We ran r2SCAN on trilayer nickelate La438 and found that its density of states within about 0.4 eV of the Fermi energy is 0.165 states/eV per atom and its largest local magnetic moment (spin contribution) is 0.717 μ_B. When ZnCdSi2As4 (space group I-4) (biaxial ε∥ = +2%, (100) plane) is calculated with PBEsol+D3, the min. optical phonon freq. at Γ (imag. as negative) is 52.62 cm^-1. We ran r2SCAN on GaAlTl4La6 (space group C2/m) and found that its average bond length from Ga to its 8 closest atoms is 3.348 angstrom and its average bond length from Al to its 8 closest atoms is 3.398 angstrom. We ran PBEsol on Be4RbAs3 (space group P4/mmm) and found that its cell volume per atom is 17.6 Å^3/atom.